Calculated properties

## amorphous InGaZnO4 (cooled at 270 K/ps), Zn atom (bonded to 4 O; 3.87 Å from the defect) at an O vacancy holding one H (charge -1; as H on metal; the missing O was bonded to 1 In, 1 Ga and 2 Zn; nearest metals Zn at 1.8 Å, In at 2.0 Å, Ga at 2.2 Å, Zn at 2.3 Å and In at 3.4 Å)
HSE06 on r2SCAN geometries results
remark: such values missed their lab check; a learned potential made the glass; it may ionize in a larger cell; metals trap two of the electrons, and in HSE06 such forms are almost never as stable as charge +1; includes a lasting rearrangement of the glass
quadrupole coupling C_Q of ⁶⁷Zn: 18.9 MHz